Calculated properties

a-In–Ga–Zn–O with cation ratio In:Ga:Zn = 3:1:1, In atom (bonded to 6 O; 3.19 Å from the defect) at interstitial H (charge -1; as a hydroxyl; nearest metals Zn at 2.5 Å, Ga at 2.7 Å, In at 2.7 Å, Zn at 2.7 Å and In at 2.9 Å)
functional: r²SCAN
remark: not checked against measurements; a learned potential made the glass; it may ionize in a larger cell; metals trap two of the electrons, and in HSE06 such forms are almost never as stable as charge +1; without the cell's charged background, about 0.2 eV higher per unit of positive charge; with the core hole its sign may differ
initial-state In 1s core-level binding energy shift relative to the In average in the defect-free film: 0.20 eV
initial-state chemical shift of the In 1s XPS binding energy from the same atom's defect-free value: 0.51 eV

amorphous In2O3, In atom (bonded to 6 O; 2.03 Å from the defect) at an O vacancy (charge +2; the missing O was bonded to 3 In; nearest metals In at 2.0 Å, In at 2.1 Å, In at 2.2 Å, In at 3.4 Å and In at 3.6 Å)
functional: r²SCAN
remark: not checked against measurements; a learned potential made the glass; without the cell's charged background, about 0.2 eV higher per unit of positive charge; with the core hole its sign may differ
initial-state In 1s core-level binding energy shift relative to the In average in the defect-free film: 0.17 eV
initial-state chemical shift of the In 1s XPS binding energy from the same atom's defect-free value: 0.14 eV

amorphous In-Zn mixed oxide with a molar In-to-Zn ratio of 2:1, In atom (with a share of the trapped electrons; neighbours O at 2.10, 2.10 and 2.34 Å; H at 2.39 Å; nearest metal In at 2.78 Å; 1.41 Å from the defect) at an O vacancy holding one H (charge -1; as H on metal; the missing O was bonded to 2 In and 1 Zn; nearest metals In at 1.4 Å, In at 2.0 Å, Zn at 3.1 Å, Zn at 3.2 Å and In at 3.7 Å)
functional: r²SCAN
remark: not checked against measurements; a learned potential made the glass; metals trap two of the electrons, and in HSE06 such forms are almost never as stable as charge +1; includes a lasting rearrangement of the glass; without the cell's charged background, about 0.2 eV higher per unit of positive charge; with the core hole its sign may differ
initial-state In 1s core-level binding energy shift relative to the In average in the defect-free film: 0.65 eV
initial-state chemical shift of the In 1s XPS binding energy from the same atom's defect-free value: 0.71 eV

amorphous In-Ga mixed oxide with a molar In-to-Ga ratio of 3:1, In atom (bonded to 5 O and 1 H; to 6 O without the defect; 2.32 Å from the defect) at an O vacancy holding one H (charge +1; as H on metal; the missing O was bonded to 3 In and 1 Ga; nearest metals Ga at 1.8 Å, In at 2.2 Å, In at 2.3 Å, In at 2.8 Å and Ga at 3.4 Å)
functional: r²SCAN
remark: not checked against measurements; a learned potential made the glass; without the cell's charged background, about 0.2 eV higher per unit of positive charge; with the core hole its sign may differ
initial-state In 1s core-level binding energy shift relative to the In average in the defect-free film: 0.11 eV
initial-state chemical shift of the In 1s XPS binding energy from the same atom's defect-free value: 0.34 eV

amorphous In-Ga mixed oxide with a molar In-to-Ga ratio of 1:1, In atom (bonded to 6 O; 3.56 Å from the defect) at an O vacancy holding one H (charge -1; as H on metal; the missing O was bonded to 1 In and 3 Ga; nearest metals In at 1.5 Å, Ga at 1.7 Å, Ga at 2.1 Å, Ga at 2.7 Å and Ga at 3.0 Å)
functional: r²SCAN
remark: not checked against measurements; a learned potential made the glass; metals trap two of the electrons, and in HSE06 such forms are almost never as stable as charge +1; includes a lasting rearrangement of the glass; without the cell's charged background, about 0.2 eV higher per unit of positive charge; with the core hole its sign may differ
initial-state In 1s core-level binding energy shift relative to the In average in the defect-free film: 0.29 eV
initial-state chemical shift of the In 1s XPS binding energy from the same atom's defect-free value: -0.02 eV

a-In–Ga–Zn–O with cation ratio In:Ga:Zn = 2:3:1, In atom (with a share of the trapped electrons; neighbours O at 2.12, 2.19, 2.21 and 2.49 Å; nearest metal In at 2.70 Å; 3.76 Å from the defect) at interstitial H (charge -1; as a hydroxyl; nearest metals Ga at 2.4 Å, Ga at 2.5 Å, In at 2.6 Å, Ga at 2.8 Å and In at 3.2 Å)
functional: r²SCAN
remark: not checked against measurements; a learned potential made the glass; the structure isn't a minimum in HSE06; metals trap two of the electrons, and in HSE06 such forms are almost never as stable as charge +1; without the cell's charged background, about 0.2 eV higher per unit of positive charge; with the core hole its sign may differ
initial-state In 1s core-level binding energy shift relative to the In average in the defect-free film: 0.33 eV
initial-state chemical shift of the In 1s XPS binding energy from the same atom's defect-free value: -0.13 eV

amorphous In-Zn mixed oxide with a molar In-to-Zn ratio of 5:1, In atom (bonded to 5 O and 1 H; to 6 O without the defect; 2.12 Å from the defect) at an O vacancy holding one H (charge +1; as H on metal; the missing O was bonded to 3 In and 1 Zn; nearest metals In at 2.1 Å, In at 2.2 Å, In at 2.6 Å, Zn at 3.3 Å and In at 3.4 Å)
functional: r²SCAN
remark: not checked against measurements; a learned potential made the glass; without the cell's charged background, about 0.2 eV higher per unit of positive charge; with the core hole its sign may differ
initial-state In 1s core-level binding energy shift relative to the In average in the defect-free film: -0.07 eV
initial-state chemical shift of the In 1s XPS binding energy from the same atom's defect-free value: 0.32 eV

a-In–Ga–Zn–O with cation ratio In:Ga:Zn = 10:1:1, In atom (bonded to 5 O; to 4 O without the defect; 3.14 Å from the defect) at an O vacancy with one H 2.3 Å away (charge -1; as H on metal; the missing O was bonded to 3 In; the metals nearest to the vacant site are In at 1.5 Å, In at 1.9 Å, In at 2.3 Å, In at 3.1 Å and In at 3.5 Å)
functional: r²SCAN
remark: not checked against measurements; a learned potential made the glass; it may ionize in a larger cell; metals trap two of the electrons, and in HSE06 such forms are almost never as stable as charge +1; without the cell's charged background, about 0.2 eV higher per unit of positive charge; with the core hole its sign may differ
initial-state In 1s core-level binding energy shift relative to the In average in the defect-free film: -0.21 eV
initial-state chemical shift of the In 1s XPS binding energy from the same atom's defect-free value: -0.13 eV

amorphous In-Ga-Zn oxide (In:Ga:Zn = 1:1:2), In atom (bonded to 5 O; 3.78 Å from the defect) at an O vacancy holding two H (charge 0; as two H on metals; the missing O was bonded to 1 Ga and 2 Zn; nearest metals Ga at 1.9 Å, Zn at 1.9 Å, Zn at 2.1 Å, Zn at 3.1 Å and Ga at 3.3 Å)
functional: r²SCAN
remark: not checked against measurements; a learned potential made the glass; with the core hole its sign may differ
initial-state In 1s core-level binding energy shift relative to the In average in the defect-free film: 0.25 eV
initial-state chemical shift of the In 1s XPS binding energy from the same atom's defect-free value: -0.05 eV

a-In–Ga–Zn–O with cation ratio In:Ga:Zn = 2:1:3, In atom (bonded to 5 O; 3.99 Å from the defect) at interstitial H (charge +1; as a hydroxyl; nearest metals Zn at 2.3 Å, Zn at 2.5 Å, Zn at 2.5 Å, Zn at 2.6 Å and Ga at 2.8 Å)
functional: r²SCAN
remark: not checked against measurements; a learned potential made the glass; without the cell's charged background, about 0.2 eV higher per unit of positive charge; with the core hole its sign may differ
initial-state In 1s core-level binding energy shift relative to the In average in the defect-free film: 0.14 eV
initial-state chemical shift of the In 1s XPS binding energy from the same atom's defect-free value: 0.06 eV

InGaZnO4 (amorphous), In atom (bonded to 6 O; to 5 O without the defect; 2.85 Å from the defect) at interstitial H (charge -1; as a hydroxyl; nearest metals Ga at 2.6 Å, Ga at 2.7 Å, In at 2.9 Å, Ga at 3.0 Å and Ga at 3.4 Å)
functional: r²SCAN
remark: not checked against measurements; a learned potential made the glass; metals trap two of the electrons, and in HSE06 such forms are almost never as stable as charge +1; includes a lasting rearrangement of the glass; without the cell's charged background, about 0.2 eV higher per unit of positive charge; with the core hole its sign may differ
initial-state In 1s core-level binding energy shift relative to the In average in the defect-free film: 0.37 eV
initial-state chemical shift of the In 1s XPS binding energy from the same atom's defect-free value: 0.12 eV

amorphous In-Ga oxide (In:Ga = 2:1), In atom (neighbours O at 2.09, 2.10, 2.12, 2.17 and 2.25 Å; nearest metal Ga at 3.03 Å; 2.55 Å from the defect) at an O vacancy (charge +2; the missing O was bonded to 3 In; nearest metals In at 2.3 Å, In at 2.6 Å, Ga at 2.9 Å, In at 3.3 Å and Ga at 3.4 Å)
functional: r²SCAN
remark: not checked against measurements; a learned potential made the glass; without the cell's charged background, about 0.2 eV higher per unit of positive charge; with the core hole its sign may differ
initial-state In 1s core-level binding energy shift relative to the In average in the defect-free film: 0.32 eV
initial-state chemical shift of the In 1s XPS binding energy from the same atom's defect-free value: 0.45 eV